Simulation summary

DFT (PBE) gives CoW7 (No. 229) a density of states within about 0.2 eV of the Fermi level of 0.704 states/eV per atom, a spin polarisation near the Fermi level of -11.07 % and a largest spin moment on one atom of 1.391 μB.
DFT (r2SCAN) gives Co2FeSi (Fm-3m) (remark: doubtful) a density of states within about 0.2 eV of the Fermi level of 0.188 states/eV per atom and a spin polarisation near the Fermi level of 51.68 %.
DFT (PBE) gives NiP2 (Pnnm) a density of states within about 0.2 eV of the Fermi level of 0.269 states/eV per atom, a Drude plasma energy (mean over directions) of 3.004 eV and a resistivity times mean free path, ρλ (mean over directions) of 25.64 10⁻¹⁶ Ω m².
DFT (PBEsol) gives Ti3W (No. 166) a density of states within about 0.2 eV of the Fermi level of 1.736 states/eV per atom and a mean Fermi velocity of 2.907 10⁵ m/s.
PW91 predicts that CoPd (Pm-3m) has a density of states within about 0.2 eV of the Fermi level of 1.630 states/eV per atom, a mean Fermi velocity of 2.398 10⁵ m/s, a spin polarisation near the Fermi level of -88.02 % and a largest spin moment on one atom of 2.006 μB. Experimentally, CoPd (phase not stated) has an ordered moment of 1.97 μB (for Co, neutron diffraction).
PW91 gives Co2OS (No. 187) (at a pressure of 5 GPa) (remark: doubtful) a density of states within about 0.2 eV of the Fermi level of 0.550 states/eV per atom.
WC gives Al3Co (No. 123) (under biaxial strain of +2.4% in the (001) plane, other dimensions fixed) a density of states within about 0.2 eV of the Fermi level of 0.510 states/eV per atom and a mean Fermi velocity of 5.321 10⁵ m/s.
DFT (PBE) predicts that zinc-blende GaBi (F-43m) has a density of states within about 0.2 eV of the Fermi level of 0.129 states/eV per atom.
r²SCAN+rVV10 predicts that cubic NbN has a density of states within about 0.2 eV of the Fermi level of 0.497 states/eV per atom and a mean Fermi velocity of 8.318 10⁵ m/s.
optB86b-vdW gives Pb3GeSn2 (No. 156) (at a pressure of 6 GPa) a density of states within about 0.2 eV of the Fermi level of 0.160 states/eV per atom.
DFT (PBEsol) gives CoCuSi4 (R-3m) a density of states within about 0.2 eV of the Fermi level of 0.274 states/eV per atom.
AM05 predicts that YLa (No. 160) ((0001) in-plane biaxial strain of -1.5%) has a density of states within about 0.2 eV of the Fermi level of 1.530 states/eV per atom.